DFT results

PBEsol on HSE06 geometries gives the Zr interstitial in silicon (Si) (charge 0, spin 1, about C3v symmetry, nucleus: Si with 4 Si at 2.33 to 2.49 Å and 1 Zr at 2.82 Å, 2.82 Å from the atom with the most spin, mean of 3 alike) (remark: the ground state is unsure; not fully relaxed) a ∫(ρ↑ − ρ↓) dV over the atom's Voronoi cell of 0.059 electrons.